Calculated properties

| crystal | symmetry | system | theory | remark | result |
|---|---|---|---|---|---|
| amorphous In-Ga-Zn oxide (In:Ga:Zn = 2:1:1) | - | O atom (bonded to 3 In and 1 Ga; 2.78 Å from the defect) at an O vacancy (charge +2; the missing O was bonded to 2 In and 2 Zn; nearest metals Zn at 2.2 Å, Zn at 2.4 Å, In at 2.5 Å, In at 2.7 Å and Ga at 2.9 Å) | HSE06 on r2SCAN geometries | such values missed their lab check; a learned potential made the glass; includes a lasting rearrangement of the glass | quadrupole coupling C_Q of ¹⁷O 2.70 MHz |
| decomposition of surface-bound NHNH to 2 surface-bound NH fragments on the Ir(111) facet | - | - | optB88-vdW//rev-vdW-DF2 | not checked against measurements | reaction energy (each species adsorbed separately) -1.49 eV |
| hexagonal La2O3 | - | vacancy on the O sublattice, charge -2, spin 1, on the O site with 4 La at a mean 2.39 Å, about C3v symmetry, nucleus: La with 6 O at 2.37 to 2.85 Å, 3.75 Å from the atom with the most spin, mean of 3 alike | r2SCAN on HSE06 geometries | - | net spin on the atom (in its Voronoi cell) 0.179 electrons |
| the gas-phase reaction GaH3 → GaH2 + H | - | - | PBE0-D3(BJ) | not checked against measurements | bond dissociation enthalpy at 298 K 323.8 kJ/mol; reaction entropy at 298 K and 1 bar 121 J/(mol K) |
| zinc-blende Si0.5Ge0.5 | F-43m | Ge-site B neighboring interstitial H, an ordered alloy, charge 0, C3v symmetry, local vibrational mode: the highest of 6, an asymmetric B-H-Si stretch | RPBE at r2SCAN's lattice | rough, as the stretch pulls hard on its neighbours | harmonic wavenumber (64-site cell, one k-point) 1900 cm-1 |
| clean Ru(0001) surface | - | reaction Ru(chd)(CO)3 → Ru(chd)(CO)2* + CO* (Ru(chd)(CO)3 = tricarbonyl(1,3-cyclohexadiene)ruthenium) at a full inhibitor layer of pyridine (bound by pyridine → pyridine*; 2.5 per nm²), 1.57 nm² cell | r2SCAN+rVV10 | not checked against measurements; the inhibitors move aside, over an unknown barrier | reaction energy (from the separated reactants to the adsorbed products) -2.54 eV |
| clean Cu(111) surface | - | reaction [C5H9O2]* + Hf(NMe2)4 → NMe2* + [C5H9O2]Hf(NMe2)3* (Hf(NMe2)4 = tetrakis(dimethylamido)hafnium) at a full inhibitor layer of pivalic acid (bound by tBuCOOH → C5H9O2* + ½ H2; 3.4 per nm²), less one molecule per cell,, 1.48 nm² cell | optB88-vdW//r2SCAN+rVV10 | not checked against measurements; a product has no bond to the surface, and might desorb | reaction energy (from the separated reactants to the adsorbed products) -1.61 eV |
| O-doped rock-salt (Fm3̄m) Al0.75Sc0.25N with 6.25% O on the anion sublattice and 2.08% charge-compensating vacancies on the cation sublattice | - | stress-free, one quasi-random Al35Sc12N45O3 cell | HSE06 on r2SCAN+rVV10 geometries | the same calculation in r2SCAN+rVV10 missed its lab check | energy relative to the wurtzite phase 162.9 meV per formula unit |
| MgCp2 adsorbed on β-Si3N4(0001) with 6.0 F and 6.0 NH per nm² | - | coverage 0.67 per nm², intact | HSE06-D3//r2SCAN+rVV10 | not checked against measurements | adsorption energy (negative if bound) -0.56 eV |
| formation of the IF5⁺/F⁻ ion pair in electron collisions with free IF6 molecules | - | - | CCSD(T)//ωB97X-D3(BJ) | not checked against measurements | thermochemical threshold energy at 0 K 10.15 eV |
| 3C-SiC | F-43m | Sn on Si's site, neutral | HSE06 | from a small supercell, whose images affect the defect strongly | on-site force constant of Sn (in any direction) 26.0 eV/Å² |
| amorphous In-Ga-Zn oxide (In:Ga:Zn = 1:3:2) | - | O atom (neighbours Ga at 1.80 Å (which has 3 O), Zn at 1.95 Å (5 O), Zn at 1.99 Å (4 O); 2.61 Å from the defect) at an O vacancy holding one H (charge 0; as H on metal; the missing O was bonded to 1 In and 3 Ga; nearest metals Ga at 1.7 Å, In at 2.2 Å, Ga at 2.3 Å, Ga at 2.4 Å and Ga at 3.0 Å) | HSE06 on r2SCAN geometries | a learned potential made the glass; this form is never the stable one in HSE06 | net s spin on the atom (in its PAW sphere) 0.002 electrons; net p spin on the atom (in its PAW sphere) 0.040 electrons |
| Al2O3 (amorphous, 7.2 surface F per nm²) | - | surface Al atom (bonded to 4 O, and to Cl of the adsorbate; 3.1 Å below the adsorbate-free surface's top heavy atom) beside reacted HfCl4 (split into Cl3Hf (on F and O) and Cl (on Al)), coverage 0.90 per nm² | r2SCAN ΔSCF on r2SCAN+rVV10 geometries | its lab check passed, but had no case like this; one small patch, and a learned potential made the glass; the surface is metastable, as it has a lower form; its calibration, in a metal, may not carry over; other products may be lower | core-level Al 2p3/2 binding energy (from the vacuum level of the adsorbate-free surface, calibrated to one measured line) 80.86 eV |
| TiN | Fm-3m | Ti-site Na | r2SCAN | - | Bader charge of Na 0.81 e; magnetic moment of Na 0.0 μB; relaxation volume 1.9 Å³; shortest Na-N distance 2.21 Å |
| monolayer ZrS2 on monolayer GaSe (parallel, AbbA BcA stacking) | - | sites lettered from the bottom, anions in capitals, strained to a common lattice | HSE06-D3(BJ) on r2SCAN+rVV10 geometries | not checked against measurements | electrostatic potential step (vacuum above minus below) -19.2 mV |
| V_OH defect (one H inside an O vacancy) in a-In-Ga-Zn-O with In:Ga:Zn = 1:2:1 | - | mean over 3 sites with 1 In + 2 Ga + 1 Zn around the site, Fermi level at the conduction band minimum, against ½O2 and ½H2 | HSE06 | a learned potential made the glass; not checked against measurements | formation energy (charge +1) 3.36 eV |
| Ar/1H-MoS2 (one Ar atom, pristine free-standing monolayer) | - | at the transition state for passing through | r2SCAN+rVV10 | - | harmonic wavenumber of the guest with the sheet held still (highest mode) 484 cm-1; harmonic wavenumber of the guest with the sheet held still (2nd highest mode) 481 cm-1; real wavenumber along the path with the sheet held still 221 cm-1 |
| GaN(0001), with H on three in four of the top Ga atoms | - | surface Ga atom (bonded to H and 3 N; level with the surface's top heavy atom; one of 9 alike) | r2SCAN on r2SCAN+rVV10 geometries | the slab has an unscreened polarization field | Bader charge of Ga (ground state) 1.44 e; Bader charge of Ga (with the core hole, counting its charge) 1.76 e |
| ordered Hf0.5Zr0.5O2 | Pc | O-site C, polar orthorhombic phase, Hf and Zr in alternate (001) planes, charge +3, spin 1/2, on the O site with 2 Hf and 2 Zr at a mean 2.19 Å, about C1 symmetry, nucleus: O with 1 C at 1.38 Å, 2 Zr at 2.16 to 2.48 Å and 1 Hf at 2.29 Å, 1.38 Å from the atom with the most spin | HSE06 | - | principal ¹⁷O hyperfine value (smallest in size) 5.13 MHz; principal ¹⁷O hyperfine value (middle in size) 6.55 MHz; principal ¹⁷O hyperfine value (largest in size) -40.5 MHz; core-polarization part of the isotropic ¹⁷O hyperfine coupling 11.1 MHz |
| freestanding HfO2 membrane with (001) faces and 6 cation layers, derived from the monoclinic P21/c polymorph | - | 2×1 cell, bare, doped with 2 Al for Hf and 1 O vacancy per 53 Å² cell, dopants in the outermost cation layer | LDA on r2SCAN+rVV10 geometries | the same calculation in r2SCAN+rVV10 missed its lab check | segregation energy from the film's middle (negative if favorable) -1.356 eV per Al |
| bare RuAl(110) | - | surface Ru atom (bonded to 6 Al and 4 Ru, and to 2 Br of the adsorbate; 0.3 Å above the adsorbate-free surface's top heavy atom) beside reacted SiBr4 (split into BrSi (on Ru), 2 × Br (on Al and Ru) and Br (on Ru)), coverage 1.00 per nm² | r2SCAN on r2SCAN+rVV10 geometries | other products may be lower | Bader charge of Ru (ground state) -1.25 e; Bader charge of Ru (with the core hole, counting its charge) -1.15 e |
| (110) surface of tungsten, initially bare, with 1.2 oxygen atoms added per square nanometer | - | recoil ejection of O from the surface, kick along the outward normal to the O atom, which has 3 O-W bonds to the surface and is outermost, 0.85 nm² cell at 0 K, one trajectory after a recoil of 7.635 eV | r2SCAN molecular dynamics | - | gain in potential energy (at 5.82 fs) 1.65 eV; gain in potential energy (at 12.95 fs) 4.39 eV; gain in potential energy (at 23.22 fs) 6.07 eV; gain in potential energy (at 34.91 fs) 6.67 eV; gain in potential energy (at 52.47 fs) 7.00 eV |
| the aqueous cleavage of the Hf-O bond of Hf(OH)3-OZr(OH)3 (a cluster model of doped or mixed HfO2) by water | - | 3 further explicit waters, in pure water, hydrolysis | ωB97M-V/C-PCM//B3LYP-D4 | this method missed its lab check; includes the metal's uptake of water; the metal may hold too few waters; forms with a further bridge, which can be much lower, were left out | Gibbs energy of the reactant complex relative to the separated reactants (25 °C) -112.0 kJ/mol; Gibbs energy of the transition state relative to the separated reactants (Hf-O breaks, 25 °C) -42.8 kJ/mol; Gibbs energy of the product complex relative to the separated reactants (25 °C) -43.5 kJ/mol |
| hydroxylated β-Ga2O3(010), with 5.8 terminal OH and 5.8 bridging OH per nm² | - | reaction O-H* + Zr(NMe2)4 → O-Zr(NMe2)3* + HNMe2 (first ligand exchange), 1.37 nm² cell | r2SCAN+rVV10 | not checked against measurements | reaction energy (from the separated reactants to the separated products, at the best site found) -2.47 eV |